| Crystal | Symmetry | expt. | Functional | Result |
|---|---|---|---|---|
| PdNi3Ti4 | R-3m | - | r2SCAN | ρλ figure of merit along the worst transport axis 12.1 ×10⁻¹⁶ Ω m²; current spin polarization -18 % |
| Rb3OsO4(OH)2 | P21/m | - | r2SCAN | osmium site moment 0.35 μ_B |
| Sn3YLa5 | P6_3/mcm | - | r2SCAN | volume 32 Å³ per atom |
| MgEuCsSe3 | Cmcm | - | r2SCAN+rVV10 | magnitude of e²qQ/h at the Mg site 5.03 MHz; highest Mg NQR frequency 1.43 MHz |
| Be2Eu2GeO7 | P-42_1m | - | HSE06 | theoretical bandgap energy 3.4 eV |
| Pt6NiFe3 | P2_1/m | - | r2SCAN | magnetisation μ0M 1.10 T; P(EF) -49 % |
| SnInRu | P4/nmm | - | r2SCAN | wavelength of the reflectance dip 560 nm; dip reflectance 40 % |
| Al9Pt3Sr | R32 | - | r2SCAN | bulk elastic modulus 113 GPa |
| VFeLaCaO6 | P1 | - | r2SCAN+U shifted to the HSE06 gap | theoretical offset of the absorption onset above the band gap 0.23 eV; threshold energy for direct absorption of 10 per micrometer 3.29 eV; α at 589 nm (direct transitions only) 0.00 per μm; theoretical maximum power conversion efficiency of a 0.5 μm thick solar cell from direct absorption 5.8 % |
| MnMg5O6 | C2/m | - | r2SCAN+U | effective mass of holes in the b direction 7.5 m_e; mh at 7° to [100] 40 m_e |
| RhBiO3 | R3c | - | r2SCAN | enthalpy of formation -1.1 eV atom⁻¹ |
| CeTe2Br2 | C2/m | - | r2SCAN+rVV10 shifted to the HSE06 gap | theoretical offset of the absorption onset above the band gap 0.12 eV; threshold energy for direct absorption of 10 per micrometer 0.81 eV; α at 589 nm (direct transitions only) 15 per μm; theoretical maximum power conversion efficiency of a 0.5 μm thick solar cell from direct absorption 10.7 % |
| La2ON | R-3m | - | r2SCAN | ρλ figure of merit along the worst transport axis 15.8 ×10⁻¹⁶ Ω m² |
| MnNaRb2F6 | I4/mmm | - | r2SCAN+U | magnetic moment per atom 0.4 μB/atom |
| IrRh15Fe4 | P4/mmm | - | r2SCAN | magnetic moment per atom 0.0 μB/atom |
| ScMgCa2S4 | P2/m | - | r2SCAN | interband imaginary permittivity ε″ at 3 eV 0.48; interband imaginary permittivity ε″ at 5 eV 4.9 |
| BeZn2Cl6 | C2/c | - | r2SCAN+rVV10 | electron occupation of the 3d subshell per zinc atom 10; DOS-weighted average of E − E_VBM over occupied Zn 3d states -4.94 eV; electron occupation of the 3p subshell per chlorine atom 5.5; DOS-weighted average of E − E_VBM over occupied Cl 3p states -1.60 eV |
| ZnBaF6 | R-3m | - | r2SCAN + spin-orbit coupling | magnetocrystalline anisotropy constant -0.012 MJ/m³; magnetic anisotropy ΔE -0.0085 meV per magnetic atom |
| B1 hafnium carbide | - | - | r2SCAN | L* value 71; CIELAB red-green coordinate a* 1; b* 4; C*ab 4 |
| EuLiSiO4 | P2_1/c | - | r2SCAN | electric field gradient (EFG) Vzz at lithium nuclei -0.184 ×10²¹ V/m²; EFG asymmetry parameter η at the Li site 0.12; magnitude of e²qQ/h at the Li site 0.178 MHz; highest Li NQR frequency 0.089 MHz; electric field gradient (EFG) Vzz at silicon nuclei 2.05 ×10²¹ V/m²; EFG asymmetry parameter η at the Si site 0.39 |
| ordered Hf0.75Zr0.25Al2 | R3m | - | r2SCAN | average QTAIM atomic volume of Hf 17.9 Å^3; average QTAIM atomic volume of Zr 17.1 Å^3; average QTAIM atomic volume of Al 17.0 Å^3 |
| La(CO3)F | P-62m | La(CO3)F (bastnäsite, P-62c): bulk modulus 105 GPa (single crystal, 298 K, third-order Birch-Murnaghan fit, diamond anvil cell XRD) | r2SCAN | bulk elastic modulus 113 GPa |
| Mg2EuH6 | P4/mmm | - | r2SCAN | opaque-surface solar absorptance α_sol 87 %; visible light transmittance of a 10 nm film 82 %; width of the hyperbolic frequency range 0.00 eV; mean imaginary part of the interband dielectric function from 800 to 2500 nm 1.5 |
| TiCr2K2Se6 | C2/m | - | r2SCAN+rVV10 | effective electron mass in the a direction 1.5 m_e; me*[010] 1.7 m_e; electron effective mass perpendicular to the ab plane 10 m_e |
| Sn2Pd4MgSc | R-3m | - | r2SCAN | modulus of rigidity 38.7 GPa; modulus of elasticity 106 GPa; Poisson's ratio (μ) 0.36; crystallographic density Dx 8.87 g/cc; bulk modulus B 130 GPa; universal anisotropy index A^U 2.3 |
| BaLuCuSe2S | Cmcm | - | r2SCAN | electric field gradient (EFG) Vzz at barium nuclei 2.86 ×10²¹ V/m²; EFG asymmetry parameter η at the Ba site 0.54; magnitude of e²qQ/h at the Ba site 16.3 MHz; highest Ba NQR frequency 8.54 MHz; electric field gradient (EFG) Vzz at lutetium nuclei 2.63 ×10²¹ V/m²; EFG asymmetry parameter η at the Lu site 0.94 |
| (C12H10O4N2)Cl2 | C2 | - | r2SCAN+rVV10 | modulus of rigidity 6.9 GPa; modulus of elasticity 18.5 GPa; Poisson's ratio (μ) 0.34; crystallographic density Dx 1.66 g/cc; bulk modulus B 15.3 GPa; universal anisotropy index A^U 3.5 |
| GaPt2Y2 | C2/c | - | r2SCAN | electric field gradient (EFG) Vzz at yttrium nuclei 5.02 ×10²¹ V/m²; EFG asymmetry parameter η at the Y site 0.67; electric field gradient (EFG) Vzz at gallium nuclei -3.54 ×10²¹ V/m²; EFG asymmetry parameter η at the Ga site 0.12; magnitude of e²qQ/h at the Ga site 14.6 MHz; highest Ga NQR frequency 7.33 MHz |
| Nb5PbSe8 | C2/m | - | r2SCAN | plasma energy ħω_p 1.82 eV; root mean square (RMS) electron velocity on the Fermi surface 2.85 ×10⁵ m/s; ρλ 48.2 ×10⁻¹⁶ Ω m²; smallest principal plasma frequency 0.86 eV; plasma frequency along the direction where it is highest 2.67 eV; resistivity–mean free path product along the best axis 23.6 ×10⁻¹⁶ Ω m² |
| Ni2Na2B12O21 | C2/c | - | r2SCAN+U | average spin moment ms per Ni site including the moments it induces 2 μ_B |
| ZnPdSc2 | P4/mmm | - | r2SCAN | L* value 71; CIELAB red-green coordinate a* 9; b* 8; C*ab 12 |
| HfTiRh2 | P4/mmm | - | r2SCAN | L* value 78; CIELAB red-green coordinate a* 0.00; b* 7; C*ab 7 |